PBEsol on HSE06 geometries run on HfO2/SiO2 on Si(001) (model 2), Si dangling bond (backed by three Si) (charge 0; spin moment 1 μB; 0.6 Å into the Si from the Si/SiO2 interface at the channel's lower face; nearest its centre are Si at 0.0 Å, Si at 2.3 Å and Si at 2.3 Å) in a stack (remark: atoms' shifts narrowly missed their lab check; one small model of the interface) finished: initial-state Si 2p binding energy shift due to the defect, for a single atom 3.5 Å from the defect centre = 0.03 eV, initial-state O 1s binding energy shift due to the defect, for a single atom 3.5 Å from the defect centre = 0.02 eV, initial-state Si 2p binding energy shift due to the defect, for a single atom 3.7 Å from the defect centre = 0.00 eV, initial-state Si 2p binding energy shift due to the defect, for a single atom 3.8 Å from the defect centre = -0.01 eV, defect-induced initial-state Si 2p binding-energy shift averaged over 3 atoms 4.0 Å from the defect center = 0.00 eV, defect-induced initial-state Si 2p binding-energy shift averaged over 3 atoms 4.1 Å from the defect center = 0.02 eV
RPBE on r2SCAN geometries run on orthorhombic MoN [Pnma, #62], Al substituting for N (remark: not checked against measurements; the perfect host can distort, which makes this less sure) finished: solution energy of Al relative to bulk Al and N2 = 5.23 eV
BEEF-vdW on rev-vdW-DF2 geometries run on bare Cu2O(111), ordered monolayer of the thiol C6H6S (R-SH → RS* + H*, R = phenyl, H* on a surface anion), 4.84 molecules per nm², 3 per cell (remark: not checked against measurements; a non-stoichiometric surface may be more stable; the molecules pull a cation off the surface, and may etch it) finished: energy of reaction per attached molecule starting from the unfunctionalised substrate and the gas (negative if downhill) = -1.51 eV
PBEsol run on TiO2 (anatase, 8 f.u. cell, 3 Ce in place of Ti), one quasi-random cell, stress-free, space group P1, the ideal anatase cell's axes a ≤ b (remark: the same calculation in PBEsol on the r2SCAN+rVV10 structure missed its lab check; the anatase cell is probably only metastable; the anatase cell is partly reconstructed; functionals give different forms of the anatase cell) finished: electronic contribution to the permittivity along a = 6.14, high-frequency dielectric constant along b = 6.13, optical-frequency dielectric constant for E ∥ c = 5.93
PBEsol (partly with r2SCAN force constants) + T-matrix and Boltzmann transport run on zinc blende AlAs [F-43m, #216], B interstitial, charge +1, no free-carrier scattering, 1e20 defects/cm³ (remark: the same calculation in r2SCAN missed its lab check on dopants that give free carriers; the defect's scattering is probably a little low; from a small supercell, whose images affect the defect strongly; rough, as a distortion around the defect is nearly unstable; rough, as it relaxed to another structure than r2SCAN's; that move may be an artifact of one k-point) finished: phonon thermal conductivity at 300 K with mean free paths limited to 20 nm by boundary scattering = 5.86 W/(m·K), phonon thermal conductivity at 300 K with mean free paths limited to 100 nm by boundary scattering = 11.5 W/(m·K), phonon thermal conductivity at 300 K with mean free paths limited to 1000 nm by boundary scattering = 19.1 W/(m·K)
r2SCAN+rVV10 run on lone Ce ad-atom on Ag(111) finished: d_TS(ad–Ag), shortest, lowest-barrier hop = 2.88 Å, Δz from the clean surface's topmost atom, at the saddle point of the hop with the lowest activation energy = 2.30 Å, Bader charge at the saddle point for the most favorable hop = 1.34 e, unsigned Hirshfeld spin moment of the adatom in the transition state for the easiest hop = 1.75 μ_B
optB88-vdW//rev-vdW-DF2 run on Ir(MeCp)(cod) adsorbed on Ir(211), cod: 1,5-cyclooctadiene (remark: the same calculation in rev-vdW-DF2 missed its lab check) finished: adsorption energy ΔE_ads (exothermic negative) = -4.25 eV, formation energy (reference species: Ir(s), CH4(g), H2(g)) = 10.53 eV
binary-encounter-Bethe (BEB) theory on Hartree-Fock orbitals with an ωB97M-V threshold run on gaseous MoFCl4, name: tetrachlorofluoromolybdenum (remark: not checked against measurements; its ionization threshold is unsure; Hartree-Fock's electronic state may differ from DFT's) finished: total electron-impact ionization cross section Q_ion(70 eV) = 16.2 Å², total electron-impact ionization cross section Q_ion(100 eV) = 15.9 Å², total electron-impact ionization cross section Q_ion(200 eV) = 12.8 Å², total electron-impact ionization cross section Q_ion(500 eV) = 7.61 Å², total electron-impact ionization cross section Q_ion(1000 eV) = 4.63 Å²